Simulation summary

compound & space group & method & remark & AgTaO3–AgNbO3 mixing energy (Pm-3m endmembers as reference) [meV per atom] \\
\hline
cubic Ag4TaNb3O12 & Im-3m, #229 & r²SCAN & doubtful: the cell and its end members may not have kept one structure & 0.242 \\
tetragonal Ag2TaNbO6 & P4/mmm, #123 & r²SCAN & - & 0.323 \\